Simulation summary

Q: What does PET-MAD-S 1.6 (machine-learned potential) give for lithium selenoindate in P-4m2?
A: The K$_{0}$ is 36 GPa.

Task: estimate the PBEsol result for Cs$_{2}$CrF$_{5}$ in P4/mmm.
Answer: K$_{0}$ 26 GPa

Q: What does HSE06 give for VCoGa$_{2}$ in P4/mmm?
A: The K$_{0}$ is 181 GPa.

Task: estimate the PBEsol result for Cs$_{2}$TeICl$_{5}$ in I4mm.
Answer: K$_{0}$ 11 GPa